Calculated properties

Calculations on a La_{C} center in 4H-SiC (on the 2b site with 4 Si neighbours at a mean 1.88 Å) with r2SCAN with HSE06 band edges (remark: a charge may not be stable; this method missed its lab check) yield a highest thermodynamically stable charge state of 5 e.
Calculations on an Er_{Si} center in α-Si3N4 (P31c) (on the 6c site with 4 N neighbours at a mean 1.74 Å) with DD-RSH-CAM (remark: the carriers may be the host's own; a charge may not be stable; this method missed its lab check) yield a highest thermodynamically stable charge state of 2 e.
Calculations on a Fe_{i} center in GaAs with DD-RSH-CAM (remark: a lower state may be missing; a further charge may be stable; this method missed its lab check) yield a highest thermodynamically stable charge state of 2 e and a minimum stable charge state of 0.00 e.
With HSE, we obtain for a Ce_{Si} center in Si (remark: not checked against measurements) a highest thermodynamically stable charge state of 1 e and a minimum stable charge state of -1 e.